Calculated properties

When a (100) slab of BaZrIr intermetallic (P4/nmm) (7.0 Å thick) is calculated with LDA, the electronic density of states near the Fermi level (within about 0.2 eV) is 1.531 states/eV per atom. When a neutral Mg interstitial in Mg2Au (Pnma) (24-atom cell, Mg-rich) is calculated with r2SCAN+D4 (remark: doubtful: it includes the strain energy of another functional's geometry), the E_f is 1.45 eV. We ran GGA-PBEsol on a (110) slab of NbIrCuAl intermetallic (F-43m) (6.5 Å thick) and found that its surface energy is 2.15 J/m2. When a (11-20) slab of tantalum niobium vanadium nitride (TaNb2VN4) (P3m1) (4.3 Å thick) is calculated with r²SCAN (remark: doubtful: the cells may be in different spin or electronic states, so their differences needn't come from the stated change), the surface energy is 3.19 J/m2. We ran r²SCAN on P incorporated on the Ge sublattice in Ca2GaGeAs (P2_1/m) (on 1 of 6 sublattice sites) and found that its lattice parameter a is 7.337 Å, its b is 4.115 Å, its cell parameter along the c axis is 8.994 Å, its mean dopant–neighbour distance over the 2 closest atoms is 2.428 Å and its relative change in volume per atom is -0.698 %. When a neutral native Mg interstitial in Mg3Zn4S5Se2 (R3m) (supercell size: 42 atoms) is calculated with r²SCAN, the maximum host-atom displacement Δr_max is 1.502 Å. We ran optB86b-vdW on a (001) slab of scandium manganese germanide (ScMnGe) (P4/nmm) (6.7 Å thick) and found that its calculated VBM–CBM gap is 0.00 eV. We ran r2SCAN+SOC on Pd substituting for Pt (5-fold site) in LaPt2Ga (Pnma) (1 in 16) and found that its electronic density of states near the Fermi level (within about 0.4 eV) is 0.492 states/eV per atom.